Simulation summary

crystal & space group & system & method & calculated electronic band gap [eV] & measured \\
\hline
Ba2Cu3AgO4 & C2/m, no. 12 & - & HSE03 & 2.71 & - \\
Y5ScAs3Te3 & Cm, no. 8 & - & GGA-PBEsol & 0.00 & - \\
Ta2Sn(001) surface & I4/mmm, no. 139 & 9.0-Å-thick slab & HSE06 & 0.00 & - \\
Sn4Ge2PbSi & Cm, no. 8 & - & LDA & 0.00 & - \\
CuBSSe(010) surface & Cc, no. 9 & 7.2-Å-thick slab & HSE06 & 2.22 & - \\
Hf2Rh2In(100) surface & P4/mbm, no. 127 & 11.3-Å-thick slab & HSE06 & 0.00 & - \\
In2AlGaP2As2 & P2, no. 3 & - & r2SCAN0 & 2.54 & - \\
La2Pd6Al & R-3m & (10-11) surface, 9.6 Å film & LDA & 0.00 & - \\
Mg4CuZn & - & (100) surface slab, t ≈ 13 Å, outermost Mg atoms replaced with In & HSE06 & 0.00 & - \\
Mg5Cu & - & (10-10) surface slab, ~9 Å slab cut parallel to the {11-20} planes of the hexagonal parent structure & sX-LDA & 0.00 & - \\
YPdGa2 & Cmcm, no. 63 & - & vdW-DF2 & 0.00 & - \\
TiSnS3Se & Pm & sheet, 1 layer & HSE06+D3 & 1.19 & - \\
Y3RhNi & P21/m & - & HISS & 0.00 & - \\
NiAs-type MgTe & P63/mmc & - & HISS & 1.84 & MgTe (phase not stated): band gap = 3.5 eV (approximate) \\
Ir4PtAl5 & P4/mmm & - & r2SCAN+SOC & 0.00 & - \\
TaPd2Zn & P4/mmm & (110) surface, 6.0 Å film & r2SCAN+SOC & 0.00 & - \\